Simulation summary

Hf(cyclo[CCHCHCHCH])Cp(NH) adsorbed on Hf/N-terminated HfN(100) was studied in rev-vdW-DF2, where its Hf-N bond length within the adsorbate equals 2.01 Å.